In2GaAlN4 in No. 160
functional: PBEsol
electron effective mass: 0.07 mₑ

Si8CGe7 in C2, -0.75% biaxial strain in the (001) plane
functional: r2SCAN
remark: doubtful
electron effective mass: 0.28 mₑ

K2Zn6O7 in No. 136, (001) plane strained biaxially by -2.4%, remaining dimensions unchanged
functional: PBEsol
electron effective mass: 0.25 mₑ

W4SSe7 in No. 156, ε_biax = +2.4% in the (0001) plane
functional: GFN1-xTB (tight binding)
electron effective mass: 0.61 mₑ

As2SeS2, two-dimensional (2D) nanosheet, biaxial in-plane strain ε = -1%
functional: PBE
electron effective mass: 1.14 mₑ

Al4Se3S in No. 156, ε_biax = +0.8% in the (0001) plane
functional: PBE+D3(BJ)
electron effective mass: 0.47 mₑ

SnGeSeTe in Pmn21
functional: GLLB-SC
electron effective mass: 0.24 mₑ

LuAl3O6 in No. 146
functional: PBE
electron effective mass: 0.38 mₑ

Al6MoO12 in R-3, +3.38% shear strain between [11-20] and [1-100]
functional: PBEsol
remark: doubtful
electron effective mass: 4.25 mₑ

CdSnO2 in No. 129
functional: LDA
electron effective mass: 0.54 mₑ

Ba3HfTi2O9 in No. 123
functional: mBJ
electron effective mass: 0.91 mₑ

Ge2STe in No. 8, ε_biax = +1% in the (001) plane
functional: r2SCAN
electron effective mass: 0.24 mₑ

InAlO3 in No. 161, +1.5% strain along the [1-100] axis, no transverse cell relaxation
functional: LDA
electron effective mass: 0.28 mₑ

gray selenium (Se), [1-100]–[0001] shear strain: +6.75%
functional: LDA
remark: doubtful: the gap is so narrow that the bands may be inverted
electron effective mass: 0.08 mₑ

In4BSc3N8 in No. 156
functional: PBEsol
electron effective mass: 0.19 mₑ

Hf2TiS6 in No. 12, (001) plane strained biaxially by +2%, remaining dimensions unchanged
functional: LAK
remark: doubtful
electron effective mass: 1.02 mₑ